First-principles data

At the ωB97M-V/SMD//B3LYP-D4 level, the third intermediate in the aqueous cleavage of the Si-O bond of SiF3-OSiH3 (a cluster model of SiO2) by water (helped by NH4⁺) (3 further explicit waters, etchant at 1 mol/L, associative path; at this point: adduct) shows a Si-O WBO (bond to leaving group) of 0.41, a central Si atomic charge (IAO) of 2.03 e and a charge of the departing O atom in the intrinsic atomic orbital basis of -0.86 e. At the LAK + Boltzmann transport with a constant mean free path level, hexagonal Ge2 Ni3 Sr1 (No. 194) (r2SCAN-relaxed structure) (remark: the same calculation in r2SCAN missed its lab check; so anisotropic that a polycrystal's value can lie far from the mean) shows a normal Hall coefficient at 295 K (low field along a, negative for n-type conduction) of 4.23 ×10⁻¹⁰ m³/C, a 295 K low-field ordinary Hall coefficient (B along c, electrons negative, holes positive) of 0.516 ×10⁻¹⁰ m³/C and a directional mean of the ordinary Hall coefficient for ωcτ ≪ 1 at 295 K (RH < 0 for electrons) of 2.99 ×10⁻¹⁰ m³/C.